orthorhombic CsLuCdTe3 (Cmcm, orthorhombic) by HSE06 → calculated VBM–CBM gap 2.19 eV
monoclinic KPdAlBr6 (P21/m, monoclinic) by r²SCAN+rVV10 → calculated VBM–CBM gap 0.96 eV
hexagonal Sm2(OH)3F3 (P-6, hexagonal) by vdW-DF-cx (remark: 4f levels left out) → calculated VBM–CBM gap 4.96 eV
orthorhombic GeS (Pnma, orthorhombic) by HSE06 → calculated VBM–CBM gap 0.37 eV [experiment: band gap 1.6 eV]
tetragonal Mn2VO6 (P42/mnm, tetragonal) by B3LYP → calculated VBM–CBM gap 2.33 eV
trigonal MnCoGa2 (P-3m1, trigonal) by r2SCAN → calculated VBM–CBM gap 0.00 eV
rhombohedral NaInS2 (R-3m, rhombohedral), start: r²SCAN by GW (G0W0@r²SCAN) → calculated VBM–CBM gap 3.29 eV [experiment: band gap 2.3 eV]
monoclinic InAlCm2O6 (P21/c, monoclinic) by HSE06 → calculated VBM–CBM gap 4.91 eV
KMoReO6 (P4/mmm), no spin by r2SCAN → calculated VBM–CBM gap 0.00 eV
trigonal TlSbO3 (P-3, trigonal) by r²SCAN+rVV10 → calculated VBM–CBM gap 2.35 eV
Ca4FeO5 (R-3m) by r²SCAN+U → calculated VBM–CBM gap 2.65 eV
tetragonal Rb2O (P4/nmm, tetragonal) by HSE06 → calculated VBM–CBM gap 2.78 eV